TiMnFePt (space group Pmmm), -1.2% uniaxial strain along [001] by MVS (remark: doubtful) -> electronic density of states near the Fermi level (within about 0.2 eV) 0.561 states/eV per atom, Fermi-surface average of v_F 2.857 10⁵ m/s, spin polarisation in the vicinity of the Fermi level -81.99 %, highest spin magnetic moment among all atomic sites 3.414 Bohr magnetons
tetragonal Ce-La-Cd-Pb compound CeLaCd₃Pb₃ (space group P4̄m2, no. 115), ε_biax = +1.2% in the (100) plane by r2SCAN -> electronic density of states near the Fermi level (within about 0.2 eV) 1.072 states/eV per atom, energy difference ΔE with respect to the unstrained lattice 1.865 meV per atom, half-trace of the in-plane stress tensor (compression negative) 0.949 GPa
Nb2Ti3V4 (space group P-3m1), +2% biaxial strain in the (0001) plane by AM05 -> electronic density of states near the Fermi level (within about 0.2 eV) 1.140 states/eV per atom
Hf4Mn (space group Ibam) by PBEsol -> electronic density of states near the Fermi level (within about 0.2 eV) 1.169 states/eV per atom, spin polarisation in the vicinity of the Fermi level -7.03 %, highest spin magnetic moment among all atomic sites 0.693 Bohr magnetons
orthorhombic VPSe (space group Immm, no. 71) by PBEsol -> electronic density of states near the Fermi level (within about 0.2 eV) 0.786 states/eV per atom, spin polarisation in the vicinity of the Fermi level 14.72 %, highest spin magnetic moment among all atomic sites 0.299 Bohr magnetons
Zr2WAl (space group P4/mmm) by LDA+SOC -> electronic density of states near the Fermi level (within about 0.2 eV) 0.610 states/eV per atom, Fermi-surface average of v_F 3.992 10⁵ m/s
orthorhombic Ge₅Si₄C (space group Imm2, no. 44), ε_biax = +1% in the (001) plane by WC -> electronic density of states near the Fermi level (within about 0.2 eV) 0.094 states/eV per atom
B19 WIr, -1.2% axial strain in the [001] direction by HSE06 -> electronic density of states near the Fermi level (within about 0.2 eV) 0.469 states/eV per atom, Fermi-surface average of v_F 6.616 10⁵ m/s, energy difference ΔE with respect to the unstrained lattice 4.051 meV per atom, uniaxial normal stress (compression negative) -7.355 GPa
MgTaRuCu (space group F-43m) by HSE03 -> electronic density of states near the Fermi level (within about 0.2 eV) 0.503 states/eV per atom, Fermi-surface average of v_F 4.978 10⁵ m/s
cubic barium lanthanum cobalt oxide Ba₂LaCoO₆ (space group Fm3̄m, no. 225), ε_biax = -1% in the (001) plane by vdW-DF2 -> electronic density of states near the Fermi level (within about 0.2 eV) 0.535 states/eV per atom, spin polarisation in the vicinity of the Fermi level -99.76 %, highest spin magnetic moment among all atomic sites 1.294 Bohr magnetons
monoclinic V-Ni compound VNi₅ (space group C2/m, no. 12), same cell size and shape as TiNi₅ by HSE06 -> electronic density of states near the Fermi level (within about 0.2 eV) 0.529 states/eV per atom
trigonal SnGe₄Pb (space group P3m1, no. 156) by r2SCAN -> electronic density of states near the Fermi level (within about 0.2 eV) 0.095 states/eV per atom
hexagonal osmium germanide Os₃Ge (space group P6₃/mmc, no. 194) by PBEsol -> electronic density of states near the Fermi level (within about 0.2 eV) 1.108 states/eV per atom
tetragonal W-Pt compound W₈Pt (space group I4/mmm, no. 139), external pressure of 16 GPa by GAM -> electronic density of states near the Fermi level (within about 0.2 eV) 0.726 states/eV per atom
tetragonal V-Fe-Ni compound V₂FeNi₃ (space group P4/mmm, no. 123) by PBEsol -> electronic density of states near the Fermi level (within about 0.2 eV) 0.875 states/eV per atom, spin polarisation in the vicinity of the Fermi level -0.11 %, highest spin magnetic moment among all atomic sites 2.429 Bohr magnetons, magnetocrystalline anisotropy energy E_MCA (positive favors an easy axis) 0.024 meV per atom, MCA energy density (+ easy axis, − easy plane) 0.339 MJ/m³, local orbital moment on the most magnetic species 0.052 Bohr magnetons
Hf3Ta2C3N2 (space group I4/mmm) by HSE06 -> electronic density of states near the Fermi level (within about 0.2 eV) 0.265 states/eV per atom